DFT results

## Al2 Cu1 P5 Sn2 [P-4, No. 81]
r2SCAN+rVV10 results
ρ: 3.93 g cm⁻³
energy relative to competing phases: 6 meV atom⁻¹
E_coh: 3.99 eV atom⁻¹

## CrAgAl2 [P4mm]
r2SCAN results
ρ: 5.74 g cm⁻³
energy relative to competing phases: 53 meV atom⁻¹
E_coh: 3.50 eV atom⁻¹
density of states at the Fermi energy: 0.32 per eV per atom

## Co2 In1 Sc2 [P4/mbm, No. 127]
r2SCAN results
ρ: 6.17 g cm⁻³
energy relative to competing phases: 97 meV atom⁻¹
E_coh: 4.28 eV atom⁻¹
density of states at the Fermi energy: 0.78 per eV per atom

## Ag2 Be2 S5 Sn1 [P1, No. 1]
r2SCAN+rVV10 results
ρ: 4.39 g cm⁻³
energy relative to competing phases: 53 meV atom⁻¹
E_coh: 3.94 eV atom⁻¹

## Cu2 Ge2 Te3 [P-1, No. 2]
r2SCAN+rVV10 results
ρ: 6.02 g cm⁻³
energy relative to competing phases: 14 meV atom⁻¹
E_coh: 3.50 eV atom⁻¹
density of states at the Fermi energy: 0.30 per eV per atom

## Fe10 Li9 S8 Se12 [I-4, No. 82]
r2SCAN+rVV10 results
ρ: 3.63 g cm⁻³
energy relative to competing phases: 33 meV atom⁻¹
E_coh: 3.87 eV atom⁻¹
density of states at the Fermi energy: 0.30 per eV per atom

## Mn3 Si1 [Fm-3m, No. 225]
r2SCAN results
ρ: 7.12 g cm⁻³
energy relative to competing phases: 80 meV atom⁻¹
E_coh: 3.79 eV atom⁻¹
density of states at the Fermi energy: 0.52 per eV per atom
experiment: density = 6.6 g/cm³ (cubic, theoretical density)

## Hf1 Sc1 Si1 [I4/mmm, No. 139]
r2SCAN results
ρ: 7.38 g cm⁻³
energy relative to competing phases: 148 meV atom⁻¹
E_coh: 5.63 eV atom⁻¹
density of states at the Fermi energy: 0.68 per eV per atom

## CaMoO3 [Cmcm]
r2SCAN+U results
ρ: 4.67 g cm⁻³
energy relative to competing phases: 267 meV atom⁻¹
experiment: CaMoO3 (perovskite type, Pnma): density = 5.171 g/cm³ (X-ray cell volume)

## In3NbS6 [Imm2]
r2SCAN+rVV10 results
ρ: 4.63 g cm⁻³
energy relative to competing phases: 29 meV atom⁻¹
E_coh: 4.21 eV atom⁻¹

## In2 Mg1 O6 Sn1 [Pna2₁, No. 33]
r2SCAN+rVV10 results
ρ: 6.29 g cm⁻³
E_coh: 4.86 eV atom⁻¹

## As3 Ba1 Sr5 [Cm, No. 8]
r2SCAN results
ρ: 3.31 g cm⁻³
energy relative to competing phases: 76 meV atom⁻¹
E_coh: 3.24 eV atom⁻¹
density of states at the Fermi energy: 0.33 per eV per atom

## Fe1 Sc1 [P6/mmm, No. 191]
r2SCAN results
ρ: 4.56 g cm⁻³
energy relative to competing phases: 296 meV atom⁻¹
E_coh: 4.17 eV atom⁻¹
density of states at the Fermi energy: 0.71 per eV per atom

## Fe1 O6 Ru1 Sr2 [P1, No. 1]
r2SCAN results
ρ: 5.91 g cm⁻³
energy relative to competing phases: -39 meV atom⁻¹

## In2Ge3 [P-3], no spin
r2SCAN results
ρ: 6.01 g cm⁻³
E_coh: 3.23 eV atom⁻¹
density of states at the Fermi energy: 0.27 per eV per atom

## BaPtO3 [Pm-3m]
r2SCAN results
ρ: 9.39 g cm⁻³
E_coh: 4.76 eV atom⁻¹
density of states at the Fermi energy: 0.581 per eV per atom

## Ag5AlS4 [P21]
r2SCAN+rVV10 results
ρ: 5.93 g cm⁻³
energy relative to competing phases: 70 meV atom⁻¹
E_coh: 3.55 eV atom⁻¹

## Co1 O6 Sn1 Y2 [P2₁/m, No. 11]
r2SCAN+U+rVV10 results
ρ: 6.30 g cm⁻³
energy relative to competing phases: 37 meV atom⁻¹

## Ge2SiO6 [P42/mnm]
r2SCAN results
ρ: 5.66 g cm⁻³
energy relative to competing phases: 62 meV atom⁻¹
E_coh: 5.43 eV atom⁻¹

## Al3 Ge2 Sr1 [P2/m, No. 10]
r2SCAN results
ρ: 3.92 g cm⁻³
energy relative to competing phases: 51 meV atom⁻¹
E_coh: 3.75 eV atom⁻¹
density of states at the Fermi energy: 0.13 per eV per atom

## Ag3 Sc1 Te5 Zr1 [C2/m, No. 12]
r2SCAN results
ρ: 6.33 g cm⁻³
energy relative to competing phases: 4 meV atom⁻¹
E_coh: 3.69 eV atom⁻¹

## Tl2HgS4 [I-4]
r2SCAN+rVV10 results
ρ: 6.69 g cm⁻³
energy relative to competing phases: 77 meV atom⁻¹
E_coh: 2.70 eV atom⁻¹

## LuAg3Br6 [P321]
r2SCAN+rVV10 results
ρ: 6.00 g cm⁻³
energy relative to competing phases: 26 meV atom⁻¹
E_coh: 3.36 eV atom⁻¹

## C1 Ga3 [P-1, No. 2]
r2SCAN results
ρ: 5.42 g cm⁻³
energy relative to competing phases: 42 meV atom⁻¹
E_coh: 3.99 eV atom⁻¹
density of states at the Fermi energy: 0.17 per eV per atom